Q: What does rev-vdW-DF2 give for the reaction CH3CH2CHC* → CH3CHCHC* + H* on Mo/Si-terminated tetragonal MoSi2(110) (remark: this method missed its lab check)?
A: The Ea from the adsorbed reactant is 0.61 eV.

Task: estimate the r2SCAN on r2SCAN+rVV10 geometries result for a Cl atom (in HCl; bonded to H, and to Zr of the surface; accepting an H bond from O, donating an H bond to O) of reacted SOCl2 (split into OS (on O and Zr), HCl (with H from the slab, on Zr) and Cl (on Zr)) on monoclinic ZrO2(-111) hydroxylated to 4.5 bridged OH groups/nm² (coverage 0.75 per nm²) (remark: other products may be lower).
Answer: Bader atomic charge q(Cl) in the electronic ground state -0.50 e, Q_Bader of Cl (final state, incl. core-hole charge) 0.16 e and ΔN_Bader of the adsorbate (core-hole state minus ground state, overestimates charge transfer) 0.16

Task: estimate the PBEsol ΔSCF on r2SCAN+rVV10 geometries result for an N atom (in C9H24HfN3; bonded to 2 C and Hf) of the adsorbed product of the step O-H* + Hf(NEtMe)4 → O-Hf(NEtMe)3* + HNEtMe on α-Al2O3(0001) chlorinated to 5.1 terminal Cl and 5.1 bridging OH per nm² (coverage 0.73 per nm²) (remark: not checked against measurements; the product may have lower forms).
Answer: XPS chemical shift of N 1s referenced to N bonded to 2 C and one Hf in TEMAHf vapor 1.96 eV

Q: What does r2SCAN ΔSCF give for an In atom (with a share of the trapped electrons; neighbours O at 2.12, 2.16, 2.31 and 2.39 Å; nearest metal Zn at 3.13 Å; 1.86 Å from the defect) at an O vacancy (charge 0; the missing O was bonded to 4 In; nearest metals In at 1.9 Å, In at 2.3 Å, In at 2.6 Å, In at 2.6 Å and In at 2.8 Å) in amorphous InGaZnO_x (In/Ga/Zn molar ratio 3/1/1) (remark: not checked against measurements; a learned potential made the glass; it may ionize in a larger cell)?
A: The In 3d core-level shift (CLS) from the mean In binding energy in the pristine film is -0.58 eV.

Task: estimate the HSE06 on r2SCAN geometries result for an O atom (bonded to 2 In and 2 Zn at 2.03 to 2.16 Å) in amorphous In-Ga-Zn oxide (In:Ga:Zn = 2:3:1) (defect-free, quenched sample 7) (remark: such values missed their lab check; a learned potential made the glass).
Answer: electric quadrupole coupling constant C_Q of the O-17 nucleus 3.22 MHz

Task: estimate the DFT-r2SCAN result for Si on C's site next to interstitial H in 4H-SiC (space group P63mc) (on the hexagonal site of C, net spin 1 μB at charge 0 and 0 μB at charge -1, in a metastable form at charge -1) (remark: one charge is never the lowest (negative U); such values missed their lab check).
Answer: reorganisation energy λ for q = 0, starting at the q = -1 equilibrium geometry 0.75 eV, Huang–Rhys factor S for relaxation in charge state 0 from the geometry of charge state -1 9.1, effective harmonic phonon energy of the q = 0 potential energy curve in the 0/-1 configuration coordinate diagram 79 meV, reorganisation energy λ for q = -1, starting at the q = 0 equilibrium geometry 0.77 eV, Huang–Rhys factor S for relaxation in charge state -1 from the geometry of charge state 0 9.6 and effective harmonic phonon energy of the q = -1 potential energy curve in the 0/-1 configuration coordinate diagram 78 meV

Task: estimate the DFT-HSE06 result for Y/W co-doped tetragonal HfO2 (P42/nmc) with 6.25% Y and 3.12% W on the cation sites (stress-free, one quasi-random Hf29Y2WO64 cell) (remark: not checked against measurements; the tetragonal cell is distorted, and is tetragonal only on average).
Answer: calculated band-gap energy (counting any defect levels) 4.50 eV

Q: What does harmonic transition-state theory on rev-vdW-DF2 give for the reaction PtCl2(CO)2* → PtCl(CO)2* + Cl* on Si-terminated PtSi(011) (axes b < a < c) precovered with 5.7 Cl per nm² (1.58 nm² cell) (remark: this method missed its lab check on clean surfaces' barriers; the saddle has no imaginary mode on a rigid slab; the surface itself rearranges; the saddle is mainly another motion than the bond's breaking; may be too fast, as any rise to the separated fragments isn't counted)?
A: The log₁₀ of the forward rate constant kf (s⁻¹) at 200 °C is -4.9, the log₁₀ of the forward rate constant kf (s⁻¹) at 300 °C is -2.1, the log₁₀ of the forward rate constant kf (s⁻¹) at 400 °C is -0.2 and the log10(reaction probability per collision from the gas) at 300 °C, site blocking by the layer ignored is -15.7.

Q: What does DFT-r2SCAN give for a recoiling N atom in GaN (space group P63mc) (wurtzite structure, bonded to 4 Ga, 192-atom cell at 0 K, kicked about 3° off the line of one of its bonds, away from that neighbour, 68° from pointing at a bonded neighbour, 107° from the c axis, on a line that passes 1.4 Å from the N atom 4.3 Å ahead, one trajectory after a recoil of 17.2 eV) (remark: not checked against measurements)?
A: The total formation energy of the relaxed residual defects is 8.15 eV.

Task: estimate the r2SCAN+rVV10 result for the reaction Si-H* + P(NMe2)3 → Si-P(NMe2)2* + HNMe2 (ligand exchange on a hydrogen-ended surface) on 2×1-reconstructed Si(100) surface with each dimer atom capped by a single hydrogen atom (1.18 nm² cell).
Answer: surface-normal dipole of the simulation cell at the TS minus that of the surface before reaction (positive outwards) 1.04 e Å, transition-state Hirshfeld charge of the reacting silicon atom -0.06 e, transition-state Hirshfeld charge of the reacting hydrogen atom 0.08 e, transition-state Hirshfeld charge of the reacting phosphorus atom 0.28 e and transition-state Hirshfeld charge of the reacting nitrogen atom -0.09 e

Q: What does DD-PBE0 on r2SCAN geometries give for Ga interstitial in a-HfO2 (charge +1, Fermi level at mid-gap, mean over cells' lowest sites) (remark: not checked against measurements; a learned potential made the glass; the glass settled further in some cells)?
A: The solution energy referenced to the isolated Ga atom is -1.82 eV.

Task: estimate the transition-state theory on rev-vdW-DF2//r2SCAN+rVV10 result for the reaction H* + H* → H2(g) (recombinative desorption) at facing atoms of two dimer rows (Ge-H and Sn-H) on H-passivated Ge(001)-(2×1) (2.56 nm² cell) (remark: r2SCAN+rVV10 missed its lab check on barriers).
Answer: log₁₀ of the first-order rate constant for barrier crossing at 300 °C, in s⁻¹ 2.4, log₁₀ of the first-order rate constant for barrier crossing at 400 °C, in s⁻¹ 4.1 and log₁₀ of the first-order rate constant for barrier crossing at 500 °C, in s⁻¹ 5.3

Task: estimate the PBEsol on HSE06 geometries result for N on O's site next to Sc on Hf's site in HfO2 (space group Pca21) (charge +3, spin 1/2, on the O site with 3 Hf at a mean 2.10 Å, about C1 symmetry, nucleus: O with 1 N at 1.34 Å, 1 Sc at 2.14 Å and 2 Hf at 2.36 to 2.81 Å, 1.34 Å from the atom with the most spin) (remark: the electron may be partly the host's own).
Answer: isotropic part of the ¹⁷O hyperfine tensor -8.61 MHz, anisotropic ¹⁷O hyperfine coupling constant b (A∥ = a + 2b) -33.4 MHz, ¹⁷O quadrupolar coupling constant CQ -11.2 MHz and net spin within the atom's Voronoi cell 0.194 electrons

Task: estimate the DFT-r2SCAN result for CuBe (space group Pm-3m, No. 221) (in shear on (110) along [1-11], other stresses relaxed).
Answer: d(Cu–Cu) (most elongated Cu–Cu bond, shear strain γ = 14%) 2.941 Å, d(Cu–Cu) (most elongated Cu–Cu bond, shear strain γ = 17.5%) 3.015 Å and d(Cu–Cu) (most elongated Cu–Cu bond, shear strain γ = 19.2%) 3.049 Å

Q: What does detailed balance with unit sticking on r2SCAN+rVV10//rev-vdW-DF2 give for SiF4/Pt(111) (remark: the same calculation in rev-vdW-DF2 missed its lab check on binding energies)?
A: The log10 of the desorption rate constant in s⁻¹ at 200 °C is 11.7, the log10 of the desorption rate constant in s⁻¹ at 300 °C is 12.2 and the log10 of the desorption rate constant in s⁻¹ at 400 °C is 12.4.

Q: What does r2SCAN+rVV10 give for a zero-bias junction of FE Hf0.5Zr0.5O2(001) (Pca2_1) with Ti-terminated TiN(111) on both sides (8 cation planes thick, ordered alloy, rock-salt TiN strained to fit the film, abrupt single-domain model, polarization counted from cubic fluorite, with W in place of all the outermost cations and 1 O added for each outermost cation at its top interface, polarized toward the top interface) (remark: the same calculation in HSE06 missed its lab check; sensitive to spin)?
A: The electron barrier Φe at the interface with negative bound polarization charge is 1.08 eV, the EC − EF at the interface that the polarisation points towards is 2.25 eV, the hole Schottky barrier height with polarization pointing away from the interface is 3.59 eV and the depth of the valence-band maximum below the electrode Fermi level (P toward the interface) is 2.42 eV.

Q: What does HSE06 on r2SCAN geometries give for La interstitial in a-CaMgSi2O6 (charge +3, Fermi level at mid-gap, mean over cells' lowest sites) (remark: not checked against measurements; a learned potential made the glass)?
A: The solution energy referenced to the isolated La atom is -8.73 eV.

Q: What does r2SCAN+rVV10 give for Pt/Ti(0001) (single adatom, 3% biaxial tensile strain) (remark: not checked against measurements)?
A: The surface migration energy by the hopping mechanism, easiest direction is 0.196 eV.

Task: estimate the DFT-HSE06 result for a nitrogen atom occupying an oxygen lattice site paired with a hydrogen interstitial defect in MgO (charge +1, spin 1/2, about Cs symmetry, nucleus: O with 6 Mg at 2.10 to 2.16 Å and 1 H at 2.15 Å, 2.91 Å from the atom with the most spin, mean of 2 alike).
Answer: ¹⁷O A-tensor eigenvalue of smallest magnitude 1.40 MHz, intermediate-magnitude principal value of the ¹⁷O hyperfine tensor 1.49 MHz, ¹⁷O principal hyperfine coupling constant (largest in magnitude) -10.3 MHz and A_iso^core(¹⁷O) 3.02 MHz

Task: estimate the r2SCAN+rVV10 result for the band of the in-plane vibration of H bonded to three Mo (the 2nd highest in wavenumber of 3 such; 3 modes per cell) at the reacting site after the step SiH2* → SiH* + H* (earlier: SiH4 dissociates at its bond to H, then the fragment gives H to the face) on clean Mo(110) (1.1 nm² cell) (remark: such values missed their lab check in r2SCAN+rVV10; the product may have lower forms).
Answer: lowest harmonic normal-mode frequency within the band 838 cm-1 and harmonic frequency ω of the band's highest-frequency mode 859 cm-1

Q: What does DFT-r2SCAN give for a Zn atom (bonded to 4 O; 3.42 Å from the defect) at interstitial H (charge -1; as H on metal; nearest metals Zn at 1.5 Å, Zn at 2.0 Å, Zn at 2.7 Å, Zn at 2.8 Å and Zn at 3.0 Å) in Ga-Zn-O in the amorphous phase (Ga:Zn at. ratio 1:5) (remark: such values missed their lab check; a learned potential made the glass; usually not the lowest form at this charge; the sign means little, as η is near 1)?
A: The electric quadrupole interaction constant C_Q(⁶⁷Zn) is -20.9 MHz and the asymmetry ηQ of the quadrupole coupling tensor is 0.96.

Task: estimate the RPBE//rev-vdW-DF2 result for CH3CCH2(ads) → CH3CCH(ads) + H(ads) on NiSi(010) (Ni/Si termination, b < a < c) (remark: not checked against measurements).
Answer: ΔrE for separately adsorbed species -0.18 eV

Q: What does B3LYP-D4/C-PCM give for the intermediate in the aqueous cleavage of the Si-O bond of Si(CH3)2(OH)-OSi(OH)3 (a cluster model of a low-k organosilicate) by OH⁻ with N(CH3)4⁺ (3 further explicit waters, etchant at 1 mol/L, its parts already together, associative path; at this point: adduct)?
A: The r(Si–O_leaving) is 1.699 Å.

Q: What does HSE06-D3(BJ)//r2SCAN+rVV10 give for the etch step (*NH)Si(CH3)3 + H2O(g) → *NH2 + Si(CH3)3(OH)(g) (H2O breaking the last Si-N back bond) on α-cristobalite SiO2(101) surface with 4.9 single silanols/nm² (1.63 nm² cell) (remark: not checked against measurements)?
A: The reactant adsorption energy (negative if bound) is -0.69 eV, the reaction energy ΔEr (free reactants → free products) is 0.17 eV, the overall reaction energy at the best site identified (reactants and products both separated) is -0.02 eV and the reaction energy from separated reactants to adsorbed products is -0.51 eV.

Task: estimate the DFT-r2SCAN result for indium diffusing interstitially in Nb4N3 (space group I4/mmm, No. 139).
Answer: Bader atomic charge of indium in the transition-state configuration -0.62 e, In magnetic moment at the saddle point 0 Bohr magnetons, V_rel (saddle point) 28.6 Å^3, minimum In-Nb distance at the transition state 2.46 Å and minimum In-N distance at the transition state 2.95 Å

Q: What does DFT-r2SCAN give for Zn on Mo's site in MoC (space group P-6m2) (rich limits set by the pure elements or spontaneous vacancies, ignoring other compounds) (remark: not checked against measurements)?
A: The dissolution energy of Zn from bulk Zn (Mo-rich) is 4.22 eV and the dissolution energy of Zn from bulk Zn (C-rich) is 3.79 eV.

Task: estimate the optB88-vdW//rev-vdW-DF2 result for the reaction Ir(CH2CHCHCH2)(Cp)* → Ir(CH2CHCCH2)(Cp)* + H* on Ir(211) precovered with 1.6 (Cp) per nm² (1.82 nm² cell) (remark: the same calculation in rev-vdW-DF2 missed its lab check on clean surfaces' barriers; the clean surface was searched harder than the layer; it binds differently on the clean surface).
Answer: ETS(covered) − ETS(clean), both relative to the gas phase 1.11 eV

Q: What does ωB97X-D3(BJ) give for the gas-phase reaction W(CH3O)Cl5 + CH3OH → W(CH3O)2Cl4 + HCl?
A: The new W–O bond length in the first product is 1.82 Å, the Mayer bond order (MBO) of the newly formed W–O bond in the first product is 1.29, the q_Hirshfeld(W) in product 1 is 0.67 e, the d(H–Cl) of the new bond in the second product is 1.28 Å and the MBO of the newly formed H–Cl bond in product 2 is 0.99.

Q: What does HSE06 on r2SCAN geometries give for a hydroxyl's O at interstitial H (charge -1; with two electrons trapped on metals) in amorphous InGaZnO_x (In/Ga/Zn molar ratio 1/3/2) (remark: such values missed their lab check; a learned potential made the glass; some sites may ionize in a larger cell; some sites include a lasting rearrangement of the glass; most sites are probably less stable than at charge +1)?
A: The average absolute ¹⁷O quadrupole coupling constant C_Q for the 4 sites where O is bonded to 1 In and 1 Zn is 6.28 MHz.

Task: estimate the r2SCAN+rVV10//rev-vdW-DF2 result for AlF2 adsorbed on Al-terminated D023-ZrAl3(110) (remark: the same calculation in rev-vdW-DF2 missed its lab check).
Answer: ΔEf (vs. Al(s), HF(g), H2(g)) -3.99 eV

Task: estimate the ωB97M-V/SMD//B3LYP-D4 result for the second intermediate in the aqueous cleavage of the Si-N bond of Si(NHSiH3)(OH)2-NHSiH3 (a cluster model of silicon nitride) by OH⁻ with N(CH3)4⁺ (3 further explicit waters, etchant at 1 mol/L, its parts already together, associative path; at this point: adduct).
Answer: WBI(Si–N_leaving) 0.32, q_IAO(central Si) 1.80 e and intrinsic atomic orbital (IAO) charge of the departing nitrogen -0.94 e

Task: estimate the collision-limit rate theory on PBE0-D3(BJ)//ωB97X-D3(BJ) result for the homogeneous gas reaction Al(CH3)3 + Br → Al(CH2)(CH3)2 + HBr (abstraction by Br) (remark: no saddle was found, and the real rate may be far lower; the pair may be trapped as a complex).
Answer: log10 of the upper-bound bimolecular rate constant in cm³/(molecule·s) at 100 °C (high-pressure limit) -13.5, log10 of the upper-bound bimolecular rate constant in cm³/(molecule·s) at 200 °C (high-pressure limit) -12.2, log10 of the upper-bound bimolecular rate constant in cm³/(molecule·s) at 300 °C (high-pressure limit) -11.3 and log10 of the upper-bound bimolecular rate constant in cm³/(molecule·s) at 400 °C (high-pressure limit) -10.7